Simulation summary

formula; functional; remark; decimal logarithm of the current density due to tunnelling at breakdown [A/cm²]
1.6 µm GeSi film with a doping density of 1 × 10^15 cm^-3; band-to-band tunnelling in the simulated diode, from HSE06-matched PBE bands; an upper limit; -20
3C-C (thickness 16 µm, doping 4e15 cm⁻³); Band-to-band tunnelling model with HSE06 gap and PBE momentum matrix elements; an upper limit; -20
1.22 µm AlGaAs2 film with a doping density of 1 × 10^15 cm^-3; band-to-band tunnelling in the simulated diode, from HSE06-matched PBE bands; an upper limit; -20
1 µm GaAs film with a doping density of 2 × 10^15 cm^-3; band-to-band tunnelling in the simulated diode, from HSE06-matched PBE bands; -; -13.2
wurtzite (2H) GaP layer 20 µm thick with a dopant density of 4 × 10^15 cm^-3; VASP (PBE); an upper limit; -20
1.15 µm AlGaP2 film with a doping density of 1 × 10^15 cm^-3; VASP (mBJ); an upper limit; -20
20 um 3C-BN with 2E15/cm3 doping; Band-to-band tunnelling model with HSE06 gap and PBE momentum matrix elements; an upper limit; -20
20 µm of 4H-AlGaN2, doped to 2e15 cm⁻³; Band-to-band tunnelling model with HSE06 gap and PBE momentum matrix elements; -; -14.8